According to GFN1-xTB (tight binding), Bi<sub>2</sub>Se<sub>2</sub>Te (Pm) has a G<sub>VRH</sub> of 17.16 GPa, a VRH Young's modulus of 45.87 GPa and an isotropic Poisson ratio (VRH) of 0.337.
At the hybrid DFT (HSE06) level, ordered Mg<sub>0.5</sub>Cd<sub>0.5</sub>Se (Amm2) (ε<sub>biax</sub> = +1% in the (100) plane, all other strains zero) shows a calculated minimum vertical band gap of 2.297 eV, a median ħω of optical transitions of 6.681 eV, a strain energy E<sub>s</sub> of 0.643 meV atom⁻¹ and a direction-averaged in-plane stress σ<sub>ip</sub> (positive for tension) of 0.488 GPa.
At the DFT (r2SCAN) level, Ti<sub>2</sub>Si<sub>5</sub>C<sub>7</sub> (R3m) shows a unit-cell edge length a of 3.141 angstrom, a c-axis length of 54.61 angstrom, a mass density of 3.418 g/cc and a nearest-neighbor distance averaged over all atoms of 1.907 angstrom.
At the DFT (r2SCAN) level, the vanadium palladium telluride VPd<sub>5</sub>Te (P4/mmm) (uniaxially strained by -0.75% along [001]) shows a total magnetic moment per atom of 0.00 Bohr magnetons per atom.
According to DFT (r2SCAN), CoCu7 (Fm-3m) (remark: not the ground state; doubtful) has a G<sub>VRH</sub> of 61.88 GPa, a VRH Young's modulus of 164.6 GPa, an elastic modulus C<sub>11</sub> of 204.3 GPa, an elastic modulus C<sub>12</sub> of 139.9 GPa, an elastic modulus C<sub>44</sub> of 95.61 GPa and an isotropic Poisson ratio (VRH) of 0.330.
At the DFT (PBEsol) level, the vanadium boride VB<sub>3</sub> (R-3m) (uniaxially strained by +1.6% along [1-100]) shows an electronic density of states near the Fermi level (within about 0.2 eV) of 0.170 states/eV per atom, a strain energy E<sub>s</sub> of 3.206 meV atom⁻¹ and a uniaxial stress (tension positive) of 8.470 GPa.
At the DFT-LDA level, Co<sub>4</sub>Cu<sub>3</sub>Pd intermetallic (P-6m2) shows a total magnetic moment per atom of 0.85 Bohr magnetons per atom.
At the HISS+SOC level, the zirconium platinum ruthenium silicide Zr<sub>2</sub>PtRu<sub>3</sub>Si<sub>4</sub> (P-4m2) shows an electronic density of states near the Fermi level (within about 0.2 eV) of 0.424 states/eV per atom.
At the rSCAN level, ZrPdAg intermetallic (I4mm) shows an E<sub>form</sub> of -0.48 eV atom⁻¹.
According to HSE06+D3, C<sub>14</sub>H<sub>14</sub>N<sub>4</sub>O<sub>4</sub> (P-1) (2 GPa) has a unit-cell edge length a of 4.565 angstrom, a cell parameter along the b axis of 8.370 angstrom, a c-axis length of 8.597 angstrom, a mass density of 1.647 g/cc, a nearest-neighbor distance averaged over all atoms of 1.134 angstrom and a shortest bond length from H to its first coordination sphere of 1.044 angstrom.
According to r2SCAN+D4, C<sub>4</sub>H<sub>6</sub>O<sub>2</sub> (P2<sub>1</sub>/c) (remark: doubtful: the cell isn't fully relaxed) has a calculated minimum vertical band gap of 5.521 eV.
According to MACE-MPA-0 (machine-learned potential), the lithium niobium oxide Li<sub>7</sub>NbO<sub>6</sub> (R3) (ε<sub>biax</sub> = +2% in the (11-20) plane, all other strains zero) has a strain energy E<sub>s</sub> of 5.294 meV atom⁻¹ and a direction-averaged in-plane stress σ<sub>ip</sub> (positive for tension) of 4.178 GPa.